First-principles data

formula & space group & system & theory & remark & result \\
\hline
gas-phase reaction TiCp(NMe2)3 + H2O → Ti(NMe2)3(OH) + CpH & - & - & r²SCAN-D4//PBE0-D3(BJ) & not checked against measurements & reaction enthalpy at 298 K -3.2 kJ/mol \\
EI fragmentation GeH3(SiH3) + e⁻ → [SiH3]⁺ + GeH3 + 2e⁻ (gas phase) & - & - & B2GP-PLYP-D3(BJ)//ωB97X-D3(BJ) & not checked against measurements & thermochemical threshold energy at 0 K 11.13 eV \\
the gas-phase ion-pair formation e⁻ + IrCl3(NH2) → IrCl2(NH2)⁺ + Cl⁻ + e⁻ & - & - & r²SCAN-D4//ωB97X-D3(BJ) & not checked against measurements & thermochemical threshold energy at 0 K 7.39 eV \\
GaInZnO4 & R3m & iron dopant on a zinc site, ordered structure, charge state +1, 5 unpaired electrons & r²SCAN & - & displacement of Fe from the lattice site 0.04 Å \\
two-atom system of uncharged Cr and Lu in free space & - & minimum-energy electronic state among those found & scalar-relativistic r²SCAN & - & highest occupied orbital energy (0.7 Å apart) -5.18 eV; highest occupied orbital energy (0.8 Å apart) -4.32 eV; highest occupied orbital energy (0.9 Å apart) -3.82 eV; highest occupied orbital energy (1 Å apart) -3.57 eV; highest occupied orbital energy (1.1 Å apart) -3.43 eV; highest occupied orbital energy (1.2 Å apart) -3.38 eV \\
Ti(CH3CH(CH2)CH3)(CH3)Cl2 adsorbed on the Al-terminated Al3Ti(110) surface & - & - & rev-vdW-DF2 & - & longest Ti-Cl bond length within the adsorbate 2.44 Å \\
amorphous Al2O3 with 7.2 OH per 100 Å² of surface & - & trimethylaluminium adsorbed on a full inhibitor layer of aniline (bound by aniline + OH* → C6H6N* + H2O; 4.5 per nm²), 1.11 nm² supercell, gas pressure 10 Pa & transition-state theory on rev-vdW-DF2//r²SCAN+rVV10 & not checked against measurements; one patch of a glass that a learned potential made; the slab has a lower form; with estimated vibrations & log10 of the equilibrium fractional coverage by the intact molecule, ignoring reactions (250 °C) -13.4 \\
c-In2O3 & - & aluminum dopant on an indium site, charge +1, spin 1/2, on the In site with 6 O at a mean 2.19 Å, about C2 symmetry, nucleus: In with 6 O at 2.12 to 2.24 Å, 5.1 Å from the atom with the most spin, mean of 2 alike & HSE06 & the isotropic part lacks core polarization & principal ¹¹⁵In hyperfine value (smallest in size) -7.62 MHz; principal ¹¹⁵In hyperfine value (middle in size) -8.69 MHz; principal ¹¹⁵In hyperfine value (largest in size) -8.79 MHz \\
monoclinic HfO2 & P2_1/c & selenium dopant on an oxygen site, defect charge 0, O site with CN = 3, host d(O–Hf) = 2.04–2.14 Å & r²SCAN & such values missed their lab check, which had only other elements; the frozen core may make Hf's shifts 10 to 20% too large & initial-state Hf 4f binding-energy shift from the perfect crystal (mean over 2 atoms 2.4 Å from the defect's centre) -0.10 eV; initial-state Hf 4f binding-energy shift from the perfect crystal (one atom 2.6 Å from the defect's centre) 0.13 eV; initial-state Hf 4f binding-energy shift from the perfect crystal (one atom 2.9 Å from the defect's centre) 0.06 eV; initial-state Hf 4f binding-energy shift from the perfect crystal (one atom 3.2 Å from the defect's centre) 0.09 eV; initial-state Hf 4f binding-energy shift from the perfect crystal (one atom 3.4 Å from the defect's centre) 0.19 eV \\
gaseous HfF4(py) & - & name: tetrafluoro(pyridine)hafnium & ωB97M-V without VV10//ωB97X-D3(BJ) & not checked against measurements & mean static electronic polarizability 14.5 Å³ \\
the gas-phase reaction HfCp2Cl2 + HOSiH2OSiH2OH → Hf(OSiH2OSiH2OH)Cp2Cl + HCl & - & path: proton relay through the neighboring OH; second reactant: a molecular model of a pair of neighbouring silanols; surface modeled: silica & transition-state theory with Eckart tunneling on ωB97M-V//ωB97X-D3(BJ) & not checked against measurements; the direct proton transfer may be lower & log10 of the rate constant in cm³ molecule⁻¹ s⁻¹ (100 °C, high-pressure limit) -19.6; log10 of the rate constant in cm³ molecule⁻¹ s⁻¹ (200 °C, high-pressure limit) -19.2; log10 of the rate constant in cm³ molecule⁻¹ s⁻¹ (300 °C, high-pressure limit) -18.9; log10 of the rate constant in cm³ molecule⁻¹ s⁻¹ (400 °C, high-pressure limit) -18.7 \\
(110)-oriented rutile SnO2 with a bare surface & - & reaction Sn* + 4 CH3OH(g) → Sn vacancy holding 4 H + Sn(OCH3)4(g) at a top Sn atom (originally bonded to 5 O), 1.29 nm² surface cell & ωB97M-V//r²SCAN+rVV10 & r2SCAN+rVV10 missed its lab check on which materials etch; sensitive to the slab's thickness & overall reaction energy per atom removed -0.36 eV \\
monoclinic Ga2O3 & - & nickel dopant on a gallium site, Ga site, CN = 6 (O), d_avg = 2.00 Å, M = 1 μB (q = 0), 2 μB (q = -1) & HISS & this method missed its lab check & transition level above valence band (0/-1) 2.04 eV; transition level below conduction band (0/-1) 3.35 eV \\
4H-SiC & P6_3mc & boron dopant on a carbon site complexed with a vacant carbon site, most stable configuration on the diffusion path & HSE06 & a rival form or path lies close; not checked against measurements & relaxation volume (charge +1, Fermi level at the valence band top) 4.1 Å³; relaxation volume (charge +1, Fermi level at the conduction band bottom) 4.4 Å³ \\
bare Ru(0001) & - & reaction Hf(NMe2)4 → C8H23HfN4* + H* (by C-H scission; Hf(NMe2)4 = tetrakis(dimethylamido)hafnium) at a full inhibitor layer of hexamethyldisilazane (bound by SiMe3(NHSiMe3) → Si2C6H18N* + ½ H2; 1.9 per nm²), 1.57 nm² cell, gas at 10 Pa & transition-state theory on optB88-vdW//r²SCAN+rVV10 & not checked against measurements; other bonds change too; with estimated vibrations & log10 of the rate constant of the reaction from the adsorbed state in s⁻¹ (250 °C) 1.5 \\
H interstitial near the amorphous HfO2/amorphous In3GaZn2O8 interface & - & within amorphous In3GaZn2O8, 7.0 Å off interface 2, attached to 1 O in charge state q = +1, to 2 In in charge state q = -1 & HSE06 & one site in one model; one charge is only metastable; the glass itself may hold the carrier; its depth differs with its charge; this method missed its lab check & transition level above valence band of amorphous In3GaZn2O8 (+1/-1) 3.15 eV; transition level below conduction band of amorphous In3GaZn2O8 (+1/-1) -0.88 eV; transition level above valence band of amorphous HfO2 (+1/-1) 3.39 eV; transition level below conduction band of amorphous HfO2 (+1/-1) 2.16 eV \\
pristine Si(100) in the p(2×2) asymmetric-dimer structure & - & gain peak (mostly the antisymmetric deformation of CH3 bonded to N; the highest in wavenumber of 3 such) in the infrared difference spectrum (after less before, reacting groups only, field normal to the surface, 20 cm-1 line width) of the step Hf(NEtMe)4 → Hf(NEtMe)3* + NEtMe*, cell area 1.2 nm² & r²SCAN+rVV10 & not checked against measurements; this method's intensities are noisy on Si and Ge, and weak ones by twofold or more; the product may have lower forms & infrared intensity gained (per cell, as that of one line of the same height) 8.9 km/mol \\
β-Si3N4 & - & titanium dopant on a silicon site, total magnetization (μB): 1 for q = -1, 2 for q = -2 & HISS & this method missed its lab check & transition level above valence band (-1/-2) 5.88 eV; transition level below conduction band (-1/-2) 0.74 eV \\
gaseous CF3CH=CF2 & - & name: 1,1,3,3,3-pentafluoropropene & ωB97M-V without VV10//ωB97X-D3(BJ) & - & dipole moment 1.66 D; mean static electronic polarizability 6.36 Å³ \\
titanium at the coincidence-site-lattice interface between rhodium (111) and titanium-terminated TiN(111) & - & solute coverage 1 atom per 1.00 nm², 16:13 coincidence cell, 13.9° rotation, TiN strained -0.4% and -0.4% & PBEsol & the same calculation in r2SCAN missed its lab check; an idealized interface, with no sites tried inside the TiN; the conductor would break within itself first & Rice-Wang change in the work of separation per solute atom (negative if embrittling) (solute on the Rh fracture surface) -0.40 eV \\
AlCu & C2/m & native aluminum interstitial, beta = 125° & r²SCAN + transition-state theory with r²SCAN vibrations & this method missed its lab check on diffusion in compounds; its lowest form is Al on Cu's site plus Cu interstitial & log10 of the defect's own diffusion coefficient in cm²/s at 300 °C (along c) -12.0 \\
O vacancy with added N near the amorphous Al2O3/amorphous InGaZnO4 interface & - & 0.2 Å from interface 1 on the amorphous InGaZnO4 side & HSE06 & one site in one model & net spin moment (charge state +4) 1 μB; length of the N atom's shortest bond, to O (charge state +4) 1.275 Å; intrinsic atomic orbital (IAO) charge of the N atom (charge state +4) 0.13 e; largest Hirshfeld spin of one atom, on N (charge state +4) 0.49 μB \\
Ge(C2O4)(OH)2(H2O)2 + C2H2O4 = Ge(C2O4)2(H2O)2 + 2 H2O (aqueous) & - & ligand, in any protonation state: oxalate & r²SCAN-D4/SMD//B3LYP-D4 with 12 explicit outer waters & not checked against measurements, and ωB97M-V/SMD's mean absolute error on binding constants is 1.8 log units & log10 of the equilibrium constant at 25 °C 5.8 \\
*SiF2 → *SiF + *F on the Co/Si-terminated CoSi(100) facet & - & - & optB88-vdW//rev-vdW-DF2 & not checked against measurements & reaction energy (each species adsorbed separately) 0.65 eV \\
amorphous In-Ga-Zn-O (In:Ga:Zn = 1:4:1) & - & O atom (bonded to 2 In and 1 Ga; 2.66 Å from the defect) at an O vacancy (charge 0; the missing O was bonded to 1 In and 2 Ga; nearest metals Ga at 1.3 Å, Ga at 1.6 Å, In at 2.2 Å, In at 3.4 Å and Ga at 3.4 Å) & r²SCAN & not checked against measurements; a learned potential made the glass; with the core hole its sign may differ & initial-state O 1s binding-energy shift (relative to its element's mean in the defect-free film) -0.30 eV; initial-state O 1s binding-energy shift (relative to the same atom without the defect) 0.36 eV \\
native cobalt oxide, modelled as wurtzite CoO(0001) with 5.7 bridging OH/nm² & - & reaction OH* + aniline → NHPh* + H2O, 1.40 nm² supercell & HSE06-D3(BJ)//r²SCAN+rVV10 & r2SCAN+rVV10 missed its lab check on barriers; includes a rearrangement of the surface & activation barrier (from the adsorbed state) 0.65 eV \\
zincblende Si0.5Ge0.5 & - & germanium–silicon divacancy, chemically ordered alloy, most stable configuration at every charge state & r²SCAN & the spin is unsure; one charge would lose its carrier to a band; not checked against measurements & transition level above valence band (-2/-3) 0.89 eV; pressure coefficient of the transition level's height above the valence band (-2/-3) -35 meV/GPa; pressure coefficient of the transition level's depth below the conduction band (-2/-3) 18 meV/GPa \\
amorphous In-Zn oxide (In:Zn = 1:5) & - & O atom (bonded to 1 In and 3 Zn; 2.89 Å from the defect) at interstitial H (charge -1; as a hydroxyl; nearest metals Zn at 2.3 Å, Zn at 2.3 Å, Zn at 2.6 Å, Zn at 2.7 Å and Zn at 2.9 Å) & r²SCAN & not checked against measurements; a learned potential made the glass; it may ionize in a larger cell; metals trap two of the electrons, and in HSE06 such forms are almost never as stable as charge +1; without the cell's charged background, about 0.2 eV higher per unit of positive charge; with the core hole its sign may differ & initial-state O 1s binding-energy shift (relative to its element's mean in the defect-free film) -0.07 eV; initial-state O 1s binding-energy shift (relative to the same atom without the defect) -0.05 eV \\
gaseous Pt(CO)2(PH3) & - & name: dicarbonyl(phosphine)platinum & ωB97M-V//ωB97X-D3(BJ) & - & Pt 5d share of the orbital emptied by vertical ionization 41 %; P 3p share of the orbital emptied by vertical ionization 17 %; C 2p share of the orbital emptied by vertical ionization 14 %; O 2p share of the orbital emptied by vertical ionization 11 %; C 2s share of the orbital emptied by vertical ionization 5 %; P 3s share of the orbital emptied by vertical ionization 5 % \\
the reaction Al(CH3CH(CH2)CH3)F2* → AlF2* + CH3CH(CH2)CH3* on Al/Ir-terminated IrAl(110) & - & - & rev-vdW-DF2 & this method puts whole depositions too far uphill & reaction energy (each species adsorbed separately) -0.18 eV \\
Sb substituting for Si at the coincidence interface of C54 TiSi2(001) with Si-terminated 3C-SiC(111) & - & substituting for Si 1.1 Å from the interface plane, one solute atom per 0.59 nm², matched at 3:7 surface cells, rotated by 10.7°, SiC strained by 1.6% and 1%, with a the shortest axis and c the longest & r²SCAN & not checked against measurements; an idealized interface, with no sites tried inside the SiC & segregation energy from a substitutional site in bulk TiSi2 (negative if bound) 0.06 eV \\
N on O's site in amorphous In-Zn oxide (In:Zn = 2:1) & - & at an O site originally bonded to In at 2.11 Å, In at 2.14 Å, In at 2.16 Å, Zn at 2.39 Å & r²SCAN & a learned potential made the glass; not checked against measurements, and a related check on crystals missed; one site in one model; in a larger cell the conduction band may take its electrons & reaction energy of filling the O vacancy (negative if favourable) (from ½N2, charge 0 when empty and -1 when filled, Fermi level at the conduction band minimum) 1.62 eV; reaction energy of filling the O vacancy (negative if favourable) (from ½N2, charge +2 when empty and -1 when filled, Fermi level at the conduction band minimum) 3.85 eV \\